Computed values

monoclinic FePt3Ga(100) surface (space group C2/c), 8.7 Å thick film by DFT (r2SCAN) -> surface formation energy 1.56 J m-2